Calculated properties

Within PBEsol, V3PdCu (space group I4mm) is found to have an average volume per atom of 12.9 Å³ per atom.
The (1 1 0) surface plane of LaNb2O6 (space group C2/m) (7.3 Å slab) was studied in PBEsol, where its specific surface energy equals 0.71 J/m^2.
Within r2SCAN, neutral Pd on the Y site (PdY) in Mg3Y3PdCuAl (space group P3) (supercell of 27 atoms) is found to have a mean outward relaxation of the nearest neighbours around the defect of -0.155 angstrom and a maximum change in position of a host atom of 0.495 angstrom.
NiNbO4 (space group I41md) was studied in PBEsol, where its bulk elastic modulus equals 196 GPa.
ZrPdAg (space group I4mm) was studied in PBEsol+DMFT, where its largest long-lived d-shell local moment in the paramagnetic state equals 0.000 Bohr magnetons, its highest instantaneous on-site magnetic moment of the d electrons equals 0.777 Bohr magnetons and its quasiparticle mass enhancement equals 1.005.
Cs2CdGeS2O2 (space group C2) was studied in PBEsol (remark: doubtful: the cell and its end members may not have kept one structure), where its mixing enthalpy with respect to I-4 Cs2CdGeO4 and I-4 Cs2CdGeS4 equals 46.92 meV per atom.
Within PET-OMAD-S+D3(BJ) (machine-learned potential), Mg2ZnV2O8 (space group C2/m) is found to have a Hill-averaged shear modulus GH of 68.75 GPa, a Hill-averaged Young's modulus of 175.1 GPa, a highest zone-center phonon frequency of the computed cell of 860.6 cm⁻¹, a mixing enthalpy with respect to R-3m Mg3V2O8 and R-3m Zn3V2O8 of -2.152 meV per atom, an isotropic Poisson ratio (VRH) of 0.274 and a speed of sound (longitudinal, polycrystalline) of 7.338 km s⁻¹.
Within SevenNet-l3i5 (machine-learned potential), a neutral Rh vacancy in LaZnRhGe2 (space group I-4m2) (25-atom cell, from the pure elements) is found to have a formation energy of 1.25 eV.
ScNbO4 (space group Cmmm) was studied in AM05, where its electron band mass equals 0.82 m0.
The (010) surface of ZrPt6Zn5 (space group Cmmm) (12.0 Å film) was studied in HSE06, where its density of electronic states g(E) within roughly 0.2 eV on either side of the Fermi level equals 0.357 states/eV per atom.
Within HSE06, a neutral N self-interstitial (N_i) in NbMoN2 (space group Pmma) (supercell of 32 atoms) is found to have a density of electronic states g(E) within roughly 0.4 eV on either side of the Fermi level of 0.294 states/eV per atom.
Within r2SCAN+SOC, the (11-20) surface plane of BaIr (space group P63/mmc) (10.5 Å slab) (remark: doubtful: it includes the strain energy of another functional's geometry) is found to have a specific surface energy of 0.76 J/m^2.
The (1 0 0) surface plane of ZrPd3 (space group I4/mmm) (4.0 Å slab) was studied in LDA, where its work function Φ equals 4.75 eV.
Within r2SCAN, the (11-20) surface of BaIrGa2 (space group R-3m) (4.3 Å film) is found to have an average distance from each atom to its closest neighbor of 2.653 angstrom, a z_max − z_min of the slab's atomic positions of 2.994 angstrom and a minimum atomic pair distance r_min of 2.420 angstrom.
Within PBEsol, the (10-10) surface plane of Mg2LaAu4Zn (space group R-3m) (5.2 Å slab) is found to have a work function Φ of 3.84 eV.
The (10-10) surface plane of Sc3RhAl3Si2 (space group P-62m) (11.4 Å slab) was studied in HSE06 (remark: doubtful: it includes the strain energy of another functional's geometry), where its specific surface energy equals 1.58 J/m^2.
Within r2SCAN+SOC, Y substituting for Sc in Sc4C3 (space group I-43d) (1 in 32) is found to have a substitution energy E_sub of 0.77 eV.
Within HSE06, a neutral vacancy on the S sublattice (VS) (site 4 of 7) in Mg2Zn6S7Se (space group Cm) (supercell of 32 atoms) is found to have a calculated max. energy gap near EF of 2.611 eV and a calculated gap between the highest occupied and lowest unoccupied levels of 2.611 eV.
Within MACE-MPA-0 (machine-learned potential), a Sr atom occupying a Mg lattice site (SrMg) in anti-bixbyite Mg3N2 (on 1 of 24 sublattice sites) is found to have a substitution energy E_sub of 1.45 eV.
Neutral interstitial C (C_i) in BaPdCuSb2 (space group P4/nmm) (30 atoms per supercell, pure elements as reference) was studied in N12 (remark: doubtful: it includes the strain energy of another functional's geometry), where its formation energy equals 3.08 eV.
Within HSE06, ReMoAu10 (space group Imm2) (remark: doubtful) is found to have a mixing enthalpy with respect to P-62m MoAu5 and P-62m ReAu5 of 0.228 meV per atom.
The (010) surface of KAuSe (space group Cmcm) (4.1 Å film) was studied in HSE06, where its ionization potential equals 4.30 eV.
Neutral N on the C site (NC) (site 1 of 2) in K3ReC4N4O2 (space group P-1) (supercell of 28 atoms) was studied in HSE06, where its calculated max. energy gap near EF equals 2.071 eV, its calculated gap between the highest occupied and lowest unoccupied levels equals 1.748 eV and its cell spin magnetic moment equals 1 Bohr magnetons.
Ba4CaTe5 (space group R-3m) was studied in PBEsol, where its calculated Eg (direct) equals 1.860 eV.
Within rVV10, neutral Ga on the Se site (GaSe) (site 6 of 6) in In7GaTe2Se6 (space group P3m1) (supercell of 48 atoms) (remark: doubtful: the moment doesn't fit the electron count, so bands are partly filled on this k-mesh) is found to have a cell spin magnetic moment of 0.556 Bohr magnetons and a maximum local spin moment of 0.095 Bohr magnetons.
CaRuGa2 (space group Pnma) was studied in PBEsol, where its average volume per atom equals 18.4 Å³ per atom.
Within PBEsol, CeSn (space group P63/mmc) is found to have a calculated Eg of 0.00 eV.
Within HSE12s, a F atom occupying a N lattice site (FN) (site 4 of 4) in Mo7CrN8 (space group P3m1) (4.17% F substitution) is found to have a density of electronic states g(E) within roughly 0.4 eV on either side of the Fermi level of 0.252 states/eV per atom.
Within LDA, the (11-20) surface plane of NiCuAl2 (space group R3m) (6.8 Å slab) is found to have a density of electronic states g(E) within roughly 0.2 eV on either side of the Fermi level of 0.680 states/eV per atom.
The (1 1 0) surface plane of Au5Cu (space group P4/mmm) (8.1 Å slab) was studied in OFR2, where its work function Φ equals 4.96 eV.
Within r2SCAN+rVV10, a neutral Sb vacancy (site 2 of 5) in Ga6PSb5 (space group P3m1) (36-atom cell, from the pure elements) is found to have a formation energy of 2.97 eV.
Within MS-PBEl, W3Mo3Cr2N8 (space group P3m1) is found to have a density of electronic states g(E) within roughly 0.4 eV on either side of the Fermi level of 0.484 states/eV per atom.